With r2SCAN, we obtain for GeN<sub>2</sub>OZn<sub>2</sub> (I-4m2) a bulk modulus of 176 GPa.
With r2SCAN+rVV10, we obtain for GeTe<sub>4</sub> (I-42d) a density of 5.53 g/cm³, an energy above competing phases of 57 meV/atom and a cohesive energy of 2.79 eV/atom.
With r2SCANh, we obtain for Ba<sub>2</sub>F<sub>9</sub>NTi<sub>2</sub> (P-1) an electronic permittivity of 2.77, a lowest optical vibration at Γ of -48 cm⁻¹ and a highest vibration at Γ, with the longitudinal shift of 1102 cm⁻¹.
With strained cells' stresses (r2SCAN), we obtain for In<sub>2</sub>S<sub>3</sub> (I4<sub>1</sub>/amd) (temperature: 900, bands: hse06, carriers: holes, doping: 19) a longitudinal modulus, as AMSET was given it of 87 GPa.